When the formation of Rh(acac)* and acac* from Rh(acac)2* on Rh(211) (acac: acetylacetonate) is calculated with r2SCAN+rVV10//rev-vdW-DF2 (remark: this method puts whole depositions too far uphill; the slab's lower magnetic state isn't used), the reaction energy E_rxn, non-interacting separate adsorbates is -0.41 eV.